DFT results

NH2 adsorbed on Br-terminated Si(100)-(2×1) with one Br per dimer atom, coverage 0.85 per nm², intact by r2SCAN+rVV10 (remark: at best metastable, as a reacted form is lower in r2SCAN+rVV10; a bond of the surface opens) → shortest interfacial N-Si bond, adsorbate N to substrate Si 1.72 Å, largest Δr(N–H) upon adsorption -0.010 Å
NH on Si-terminated CoSi2(111) with 9.9 N atoms per nm² preadsorbed, 1.12 nm² cell by rev-vdW-DF2 (remark: the surface itself rearranges; the layer rearranges into a higher form than its reference, and a lower one may exist; may include a further rebuilding of the surface) → nearest-neighbour N_ads–Si_surf distance 1.79 Å, nearest-neighbour N_ads–Co_surf distance 2.06 Å, d(N–H) in the adsorbate 1.02 Å